{"compound": "Na3Mg2Mo3O8", "space_group": "I213", "method": "r2SCAN+U", "density ρ [g/cm^3]": 5.04, "formation energy with respect to competing phases [meV per atom]": 115}
{"compound": "C21N", "space_group": "No. 2", "method": "r2SCAN+rVV10", "calculated band gap [eV]": 0.2}